boundary diffusion of Ti along the Σ5 (001) TGB in face-centered cubic Rh by r2SCAN (remark: this method missed its lab check; may depend on the cell's width) => migration energy of the Ti interstitial or interstitialcy along [310] 0.75 eV, migration energy of the Ti interstitial or interstitialcy along [-130] 0.75 eV